Calculated properties

formula  space group  system  method  result  measured
monoclinic NbWSe₄  #12  +1% isotropic strain within the (100) plane  PBE+D3(BJ)  lattice constant a 25.78 Å; lattice constant b 3.386 Å; lattice constant c 5.861 Å; density 7.899 g/cm³; mean distance to the nearest neighbour 2.553 Å; shortest distance from Se to its first shell of neighbours 2.539 Å  -
CuPt-ordered Ga2PAs  R3m  +0.75% biaxial strain in the (11-20) plane  HSE06@PBE  calculated smallest direct gap 1.680 eV  GaP0.5As0.5 (alloy, F-43m): smallest direct gap 2.04 eV (polycrystal, 1e+17 carriers per cm³, 300 K, electroreflectance)
triclinic Cs₄H₄Se₃SO₁₆  #1  +6.75% shear, axes [100] and [010]  PBEsol  energy relative to the unstrained cell 1.127 meV/atom; shear stress 0.319 GPa  -
Mn3ZnC  Pm-3m  -  SevenNet-l3i5 (machine-learned potential)  energy of formation -0.10 eV/atom  -
Mo3Ru3P2  Pm  at 6 GPa  r2SCAN  calculated band gap 0.00 eV  -
WS2  -  sheet  PBE  ionization energy 5.72 eV  -
tetragonal FeCo₂Pd  #99  +3.6% isotropic strain within the (110) plane  PBEsol  net moment 1.63 μB/atom  -
monoclinic Al₆N₅P  #8  -  PBEsol  volume 11.8 Å³/atom  -